Computed values

1. CdS, (11-20)-oriented slab, about 8 Å thick: r²SCAN EA 4.13 eV
2. Ga6Te2SeS3, sheet: GGA-PBEsol IP 5.71 eV
3. ordered In0.75Ga0.25Se0.25S0.75 (Pm, no. 6): PBE+D3(BJ) effective mass of electrons 0.14 m_0
4. CoCuAl2 (P4/mmm): MACE-MPA-0 (machine-learned potential) lowest zone-centre optic mode frequency (negative when imaginary) 132.1 cm⁻¹
5. ordered In0.75Ga0.25Te0.75Se0.25 (Immm, no. 71): GGA-PBEsol formation energy -0.30 eV/atom
6. fluorite CdF2(111) surface, 12.7 Å film: GGA-PBE EA 5.26 eV [expt.: CdF2 (fluorite, Fm-3m): electron affinity 4 eV (single crystal, photoemission yield)]
7. zinc-blende BSb(110) surface, 5.5 Å film: GGA-PBEsol E_vac − E_F 5.11 eV
8. CdAs, (010) film, about 8 Å thick, with Bi for the outermost As: r²SCAN EA 3.71 eV